DD-PBE0 on HSE06 geometries predicts that the complex formed by a fluorine-for-oxygen substitution and a fluorine-for-oxygen substitution in bixbyite yttrium oxide (defect charge -1, electron spin 1/2, point symmetry ~C1) has a total net spin on fluorine atoms of 0.00 electrons, a total net spin on oxygen atoms of 0.35 electrons and a total net spin on yttrium atoms of 0.65 electrons.

DD-PBE0 on HSE06 geometries predicts that the complex formed by a fluorine-for-oxygen substitution and an yttrium-for-germanium substitution in alpha-quartz germanium dioxide (defect charge +1, electron spin 1/2, point symmetry ~C1) has a total net spin on fluorine atoms of 0.00 electrons, a total net spin on germanium atoms of -0.01 electrons, a total net spin on oxygen atoms of 1.01 electrons and a total net spin on yttrium atoms of -0.01 electrons.